r²SCAN on r²SCAN+rVV10 geometries run on bare (0001) surface of α-Al₂O₃, surface Al atom (bonded to 5 O; 1.5 Å below the adsorbate-free surface's top heavy atom) beside reacted SiMe3(OH) (split into C2H7OSi (on Al and O) and CH3 (on Al)), coverage = 0.73/nm2 (remark: other products may be lower) finished: Bader charge of Al (ground state) = 2.50 e, Bader charge of Al (with the core hole, counting its charge) = 2.95 e